Computed values

Task: estimate the r²SCAN on HSE06 geometries result for a fluorine–aluminum defect pair (F(O)–Al(Si)) in alpha-quartz SiO2 (charge -1, spin 1/2, about C1 symmetry, nucleus: O with 1 Si at 1.57 Å and 1 Al at 1.72 Å, 3.76 Å from the atom with the most spin) (remark: this charge is never the stable one).
Answer: ¹⁷O quadrupolar coupling constant CQ -3.60 MHz and Voronoi spin population of the atom 0.014 electrons

Q: What does hybrid DFT (HSE06) give for an aluminum-site vacancy in alpha-Al2O3 (R-3c) (charge +2, spin 3/2, about C1 symmetry, nucleus: O with 4 Al at 1.88 to 2.04 Å, 5.12 Å from the atom with the most spin) (remark: a lower, rearranged state exists; the state is in doubt; the sign means little, as η is near 1)?
A: The ¹⁷O quadrupolar coupling constant CQ is -1.24 MHz and the asymmetry parameter η is 0.90.

Task: estimate the r²SCAN on HSE06 geometries result for Si on Hf's site next to interstitial H in monoclinic HfO2 (P21/c) (charge 0, spin 1/2, about C1 symmetry, nucleus: O with 3 Hf at 2.10 to 2.18 Å, 2.55 Å from the atom with the most spin) (remark: this charge is never the stable one).
Answer: ¹⁷O quadrupolar coupling constant CQ 0.94 MHz and Voronoi spin population of the atom 0.038 electrons